First-principles data

Compound & Case & Theory & Remark & Result \\
\hline
amorphous InGaZnO4 & Zn atom (bonded to 4 O; 2.74 Å from the defect) at an O vacancy (charge +2; the missing O was bonded to 1 In and 3 Zn; nearest metals Zn at 2.0 Å, In at 2.2 Å, Zn at 2.4 Å, Zn at 2.7 Å and Zn at 3.3 Å) & r²SCAN & not checked against measurements; a learned potential made the glass; includes a lasting rearrangement of the glass; without the cell's charged background, about 0.2 eV higher per unit of positive charge; with the core hole its sign may differ & initial-state Zn 1s binding-energy shift (relative to its element's mean in the defect-free film) 0.12 eV; initial-state Zn 1s binding-energy shift (relative to the same atom without the defect) 0.00 eV \\
amorphous In-Zn mixed oxide with a molar In-to-Zn ratio of 1:3 & Zn atom (bonded to 4 O; 3.30 Å from the defect) at interstitial H (charge -1; as a hydroxyl; nearest metals Zn at 2.2 Å, Zn at 2.3 Å, Zn at 2.4 Å, Zn at 2.6 Å and In at 2.8 Å) & r²SCAN & not checked against measurements; a learned potential made the glass; it may ionize in a larger cell; metals trap two of the electrons, and in HSE06 such forms are almost never as stable as charge +1; without the cell's charged background, about 0.2 eV higher per unit of positive charge; with the core hole its sign may differ & initial-state Zn 1s binding-energy shift (relative to its element's mean in the defect-free film) -0.06 eV; initial-state Zn 1s binding-energy shift (relative to the same atom without the defect) -0.13 eV \\
amorphous In-Ga-Zn oxide (In:Ga:Zn = 3:1:2) & Zn atom (bonded to 4 O; 2.53 Å from the defect) at interstitial H (charge -1; as H on metal; nearest metals Zn at 1.8 Å, In at 1.9 Å, Zn at 2.5 Å, In at 2.7 Å and Ga at 3.3 Å) & r²SCAN & not checked against measurements; a learned potential made the glass; usually not the lowest form at this charge; includes a lasting rearrangement of the glass; without the cell's charged background, about 0.2 eV higher per unit of positive charge; with the core hole its sign may differ & initial-state Zn 1s binding-energy shift (relative to its element's mean in the defect-free film) -0.05 eV; initial-state Zn 1s binding-energy shift (relative to the same atom without the defect) 0.00 eV \\
amorphous phase of In-Ga-Zn-O with 4:1:1 cation stoichiometry & Zn atom (bonded to 4 O; 3.74 Å from the defect) at an O vacancy (charge 0; the missing O was bonded to 2 In, 1 Ga and 1 Zn; nearest metals Ga at 1.3 Å, In at 2.0 Å, In at 2.4 Å, Zn at 2.5 Å and In at 3.5 Å) & r²SCAN & not checked against measurements; a learned potential made the glass; with the core hole its sign may differ & initial-state Zn 1s binding-energy shift (relative to its element's mean in the defect-free film) 0.24 eV; initial-state Zn 1s binding-energy shift (relative to the same atom without the defect) 0.04 eV \\
amorphous phase of In-Ga-Zn-O with 5:1:6 cation stoichiometry & Zn atom (bonded to 4 O and 1 H; to 5 O without the defect; 1.87 Å from the defect) at interstitial H (charge -1; as H on metal; nearest metals In at 1.9 Å, Zn at 1.9 Å, Zn at 2.4 Å, In at 2.5 Å and Ga at 3.2 Å) & r²SCAN & not checked against measurements; a learned potential made the glass; usually not the lowest form at this charge; without the cell's charged background, about 0.2 eV higher per unit of positive charge; with the core hole its sign may differ & initial-state Zn 1s binding-energy shift (relative to its element's mean in the defect-free film) -0.11 eV; initial-state Zn 1s binding-energy shift (relative to the same atom without the defect) 0.19 eV \\
amorphous phase of In-Ga-Zn-O with 2:1:2 cation stoichiometry & Zn atom (bonded to 5 O; 3.73 Å from the defect) at an O vacancy holding one H (charge +1; as H on metal; the missing O was bonded to 2 In, 1 Ga and 1 Zn; nearest metals Zn at 1.9 Å, In at 2.2 Å, Ga at 2.4 Å, In at 2.6 Å and Zn at 3.1 Å) & r²SCAN & not checked against measurements; a learned potential made the glass; without the cell's charged background, about 0.2 eV higher per unit of positive charge; with the core hole its sign may differ & initial-state Zn 1s binding-energy shift (relative to its element's mean in the defect-free film) -0.11 eV; initial-state Zn 1s binding-energy shift (relative to the same atom without the defect) 0.00 eV \\
amorphous Ga-Zn mixed oxide with a molar Ga-to-Zn ratio of 2:1 & Zn atom (bonded to 4 O; 2.85 Å from the defect) at interstitial H (charge +1; as a hydroxyl; nearest metals Ga at 2.4 Å, Zn at 2.5 Å, Ga at 2.7 Å, Ga at 2.8 Å and Zn at 2.8 Å) & r²SCAN & not checked against measurements; a learned potential made the glass; without the cell's charged background, about 0.2 eV higher per unit of positive charge; with the core hole its sign may differ & initial-state Zn 1s binding-energy shift (relative to its element's mean in the defect-free film) 0.21 eV; initial-state Zn 1s binding-energy shift (relative to the same atom without the defect) 0.60 eV \\
amorphous phase of In-Ga-Zn-O with 1:1:4 cation stoichiometry & Zn atom (bonded to 4 O; 3.46 Å from the defect) at interstitial H (charge -1; as a hydroxyl; nearest metals Ga at 2.5 Å, Zn at 2.6 Å, Zn at 2.6 Å, In at 2.6 Å and Zn at 2.7 Å) & r²SCAN & not checked against measurements; a learned potential made the glass; it may ionize in a larger cell; metals trap two of the electrons, and in HSE06 such forms are almost never as stable as charge +1; without the cell's charged background, about 0.2 eV higher per unit of positive charge; with the core hole its sign may differ & initial-state Zn 1s binding-energy shift (relative to its element's mean in the defect-free film) -0.08 eV; initial-state Zn 1s binding-energy shift (relative to the same atom without the defect) -0.02 eV \\
amorphous phase of In-Ga-Zn-O with 1:3:6 cation stoichiometry & Zn atom (neighbours O at 1.87, 1.96 and 1.98 Å; H at 1.77 Å; nearest metal Zn at 2.91 Å; 1.72 Å from the defect) at an O vacancy holding one H (charge +1; as H on metal; the missing O was bonded to 1 Ga and 3 Zn; nearest metals Zn at 1.7 Å, Zn at 1.9 Å, Zn at 2.2 Å, Ga at 2.9 Å and Zn at 2.9 Å) & r²SCAN & not checked against measurements; a learned potential made the glass; without the cell's charged background, about 0.2 eV higher per unit of positive charge; with the core hole its sign may differ & initial-state Zn 1s binding-energy shift (relative to its element's mean in the defect-free film) 0.49 eV; initial-state Zn 1s binding-energy shift (relative to the same atom without the defect) 0.70 eV \\
amorphous Ga-Zn mixed oxide with a molar Ga-to-Zn ratio of 5:1 & Zn atom (neighbours O at 1.90, 1.94, 1.97 and 1.98 Å; nearest metal Zn at 2.81 Å), defect-free quenched configuration #1 & r²SCAN & not checked against measurements; a learned potential made the glass & initial-state Zn 1s binding-energy shift (relative to its element's mean in the defect-free film) -0.48 eV \\
amorphous Ga-Zn mixed oxide with a molar Ga-to-Zn ratio of 1:2 & Zn atom (with a share of the trapped electrons; neighbours O at 1.95, 1.98 and 1.98 Å; nearest metal Zn at 2.59 Å; 2.32 Å from the defect) at interstitial H (charge -1; as a hydroxyl; nearest metals Zn at 2.3 Å, Zn at 2.4 Å, Ga at 2.6 Å, Ga at 2.6 Å and Ga at 2.9 Å) & r²SCAN & not checked against measurements; a learned potential made the glass; metals trap two of the electrons, and in HSE06 such forms are almost never as stable as charge +1; without the cell's charged background, about 0.2 eV higher per unit of positive charge; with the core hole its sign may differ & initial-state Zn 1s binding-energy shift (relative to its element's mean in the defect-free film) 0.82 eV; initial-state Zn 1s binding-energy shift (relative to the same atom without the defect) 0.64 eV \\
amorphous phase of In-Ga-Zn-O with 2:1:3 cation stoichiometry & Zn atom (bonded to 4 O; 3.08 Å from the defect) at an O vacancy (charge +2; the missing O was bonded to 1 In, 1 Ga and 2 Zn; nearest metals Zn at 1.8 Å, In at 2.1 Å, Zn at 2.5 Å, Ga at 2.7 Å and Zn at 3.1 Å) & r²SCAN & not checked against measurements; a learned potential made the glass; includes a lasting rearrangement of the glass; without the cell's charged background, about 0.2 eV higher per unit of positive charge; with the core hole its sign may differ & initial-state Zn 1s binding-energy shift (relative to its element's mean in the defect-free film) 0.53 eV; initial-state Zn 1s binding-energy shift (relative to the same atom without the defect) 0.33 eV \\
amorphous phase of In-Ga-Zn-O with 4:2:3 cation stoichiometry & Zn atom (bonded to 4 O; 3.52 Å from the defect) at an O vacancy holding two H (charge 0; as two H on metals; the missing O was bonded to 3 In and 1 Zn; nearest metals Zn at 2.1 Å, In at 2.2 Å, In at 2.3 Å, In at 2.5 Å and Zn at 3.1 Å) & r²SCAN & not checked against measurements; a learned potential made the glass; with the core hole its sign may differ & initial-state Zn 1s binding-energy shift (relative to its element's mean in the defect-free film) 0.13 eV; initial-state Zn 1s binding-energy shift (relative to the same atom without the defect) 0.01 eV \\
amorphous Ga-Zn oxide (Ga:Zn = 1:5) & Zn atom (bonded to 4 O; 3.64 Å from the defect) at an O vacancy (charge 0; the missing O was bonded to 2 Ga and 1 Zn; nearest metals Ga at 1.4 Å, Ga at 1.6 Å, Zn at 1.7 Å, Zn at 3.3 Å and Zn at 3.4 Å) & r²SCAN & not checked against measurements; a learned potential made the glass; with the core hole its sign may differ & initial-state Zn 1s binding-energy shift (relative to its element's mean in the defect-free film) -0.04 eV; initial-state Zn 1s binding-energy shift (relative to the same atom without the defect) -0.09 eV \\
amorphous phase of In-Ga-Zn-O with 2:2:1 cation stoichiometry & Zn atom (neighbours O at 1.93, 1.96, 1.99 and 2.08 Å; nearest metal Ga at 2.87 Å; 2.43 Å from the defect) at interstitial H (charge +1; as a hydroxyl; nearest metals Zn at 2.4 Å, In at 2.6 Å, In at 2.7 Å, Zn at 2.8 Å and Ga at 2.9 Å) & r²SCAN & not checked against measurements; a learned potential made the glass; without the cell's charged background, about 0.2 eV higher per unit of positive charge; with the core hole its sign may differ & initial-state Zn 1s binding-energy shift (relative to its element's mean in the defect-free film) 0.17 eV; initial-state Zn 1s binding-energy shift (relative to the same atom without the defect) 0.35 eV \\
amorphous phase of In-Ga-Zn-O with 1:3:2 cation stoichiometry & Zn atom (bonded to 5 O; to 4 O without the defect; 2.84 Å from the defect) at interstitial H (charge -1; as H on metal; nearest metals Zn at 1.6 Å, Ga at 1.8 Å, Zn at 2.8 Å, Zn at 2.9 Å and Ga at 2.9 Å) & r²SCAN & not checked against measurements; a learned potential made the glass; usually not the lowest form at this charge; without the cell's charged background, about 0.2 eV higher per unit of positive charge; with the core hole its sign may differ & initial-state Zn 1s binding-energy shift (relative to its element's mean in the defect-free film) -0.23 eV; initial-state Zn 1s binding-energy shift (relative to the same atom without the defect) -0.17 eV \\